1. Sn2Ge4Te3Se3 [Cm]: DFT (LDA) (remark: doubtful: it includes the strain energy of another functional's geometry) mixing energy relative to SnGe2Te3 and SnGe2Se3 in the Cm structure 13.46 meV/atom
2. Sn2Ge4TeSe5 [P1]: SevenNet-l3i5 (machine-learned potential) mixing energy relative to SnGe2Te3 and SnGe2Se3 in the Cm structure 2.848 meV/atom